{"compound": "Mg4P6N12S", "space_group": "I-43m", "method": "HSE06", "calculated electronic band gap [eV]": 6.35}
{"compound": "CdBr", "space_group": "C2/m", "method": "HSE06", "calculated electronic band gap [eV]": 2.90}